Simulation summary

Crystal & Space group & Functional & Result \\
\hline
orthorhombic Mg$_{14}$SnBi & Amm2 & r2SCAN meta-GGA & 6p-projected electron count per Bi site in the occupied bands 4.3; band center ε_6p − E$_{F}$ of occupied Bi states -3.43 eV \\
NiV2Se4S2 & C2/m & r2SCAN+rVV10 & bulk modulus B 45 GPa \\
trigonal SrLa$_{2}$Se$_{3}$ & P-3m1 & r2SCAN+rVV10 & elastic tensor component C$_{11}$ 107 GPa; elastic tensor component C$_{12}$ 34.5 GPa; elastic tensor component C$_{13}$ 48.5 GPa; elastic tensor component C$_{33}$ 94.1 GPa; elastic tensor component C$_{44}$ 53.4 GPa; elastic tensor component C$_{14}$ 22.9 GPa \\
orthorhombic La$_{4}$NiIr$_{3}$ & Pmm2 & r2SCAN meta-GGA & interband ε$_{2}$ at 0.5 eV 31; interband ε$_{2}$ at 0.75 eV 31; interband ε$_{2}$ at 1 eV 32; interband ε$_{2}$ at 1.25 eV 34; interband ε$_{2}$ at 1.5 eV 32; interband ε$_{2}$ at 2 eV 28 \\
monoclinic BiTaF$_{8}$ & P2$_{1}$/m & r2SCAN+rVV10 & mean net atomic charge of Bi from Bader analysis 2.31 e; mean net atomic charge of Ta from Bader analysis 3.29 e; mean net atomic charge of F from Bader analysis -0.70 e \\
hexagonal KAs$_{4}$O$_{6}$I & P6/mmm & r2SCAN + spin-orbit coupling & valence-band spin splitting 0.00 meV; coefficient α of the SOC-induced valence-band spin splitting 0.00 eV Å; conduction-band spin splitting 0.00 meV; SOC-induced spin-splitting parameter α (conduction band) 0.00 eV Å \\
triclinic In$_{2}$SiS$_{3}$ & P-1 & r2SCAN+rVV10 & elastic tensor component C$_{24}$ -2.5 GPa; elastic tensor component C$_{25}$ 0.6 GPa; elastic tensor component C$_{26}$ -4.6 GPa; elastic tensor component C$_{34}$ -0.3 GPa; elastic tensor component C$_{35}$ 3.5 GPa; elastic tensor component C$_{36}$ -0.1 GPa \\
monoclinic Ag$_{2}$Au$_{2}$Zn$_{5}$ & C2/m & r2SCAN meta-GGA & interband ε$_{2}$ at 3 eV 9.2; interband ε$_{2}$ at 5 eV 3.6 \\
monoclinic Y(SH)S & P2$_{1}$/m & r2SCAN meta-GGA & mean net atomic charge of Y from Bader analysis 2.06 e; mean net atomic charge of H from Bader analysis 0.00 e; mean net atomic charge of S from Bader analysis -1.03 e \\
Sc3PtCu2 & P-3m1 & r2SCAN meta-GGA & real part of the dielectric function at 633 nm -4.0; ε″(633 nm) 6.4 \\
orthorhombic CaNi$_{2}$O$_{4}$ & Pbcm & r2SCAN+U & average atomic basin volume of calcium from Bader analysis 10.4 Å³; average atomic basin volume of nickel from Bader analysis 8.0 Å³; average atomic basin volume of oxygen from Bader analysis 11.1 Å³ \\
monoclinic BaCu$_{3}$Zn$_{9}$ & C2/m & r2SCAN meta-GGA & distance between nearest copper atoms 2.46 Å; d$_{NN}$(Cu–Zn) 2.46 Å; distance between nearest zinc atoms 2.58 Å; d$_{NN}$(Ba–Zn) 3.26 Å \\